Calculated properties

Within r²SCAN, Ga6AlSb6As (R3m) (at 2 GPa) is found to have a volume of 27 Å³ per atom. Within r²SCAN, Ti3InN (Pm-3m) (-2.4% uniaxial strain along [001], other dimensions held) is found to have a mean distance to the nearest neighbour of 2.240 Å, a shortest distance from In to its first shell of neighbours of 2.926 Å and a longest distance from In to its first shell of neighbours of 2.961 Å.